| Crystal | Symmetry | Case | Theory | Remark | A_iso(⁶⁹Ga) [MHz] | Anisotropic part (A∥ − a_iso)/2 of the ⁶⁹Ga hyperfine interaction [MHz] |
|---|---|---|---|---|---|---|
| beta-Ga2O3 | - | pair made of substitutional silicon on the gallium site and substitutional lithium on the gallium site, charge +1, spin 1, on the Ga site with 4 O at a mean 1.84 Å and the Ga site with 4 O at a mean 1.84 Å, about C1 symmetry, nucleus: Ga with 4 O at 1.82 to 1.90 Å, 3.52 Å from the atom with the most spin | r²SCAN on HSE06 geometries | the isotropic part lacks core polarization; in a test radical the isotropic part was over 25% off the all-electron value | -40.7 | 0.74 |
| wurtzite GaN | P63mc | Cd on Ga's site next to P on N's site, charge 0, spin 1/2, about Cs symmetry, nucleus: Ga with 3 N at 1.92 to 1.93 Å and 1 P at 2.23 Å, 2.23 Å from the atom with the most spin | PBEsol on HSE06 geometries | the isotropic part lacks core polarization | -35.0 | 1.55 |
| zinc-blende GaP | F-43m | Si on P's site, charge 0, spin 1/2, about Cs symmetry, nucleus: Ga with 1 Si at 2.36 Å and 3 P at 2.36 to 2.38 Å, 2.36 Å from the atom with the most spin | r²SCAN on HSE06 geometries | probably depends on the cell's size; sensitive to the k-mesh; rough, as it's sensitive to the k-mesh; the isotropic part lacks core polarization; in a test radical the isotropic part was over 25% off the all-electron value | -27.2 | -0.96 |
| zinc-blende GaAs | - | iridium interstitial, charge +2, spin 1/2, about Cs symmetry, nucleus: Ga with 4 As at 2.46 to 2.47 Å, 4.14 Å from the atom with the most spin | DD-PBE0 on HSE06 geometries | rough, as it's sensitive to the k-mesh; the isotropic part lacks core polarization | 94.4 | 5.91 |